Computed values

When hexagonal Ge1 Hf3 Sb2 Zr3 (P-62m, #189) is calculated with DFT-r2SCAN, the Fermi-level density of states g(E_F) in the presence of SOC is 0.29 per eV per atom.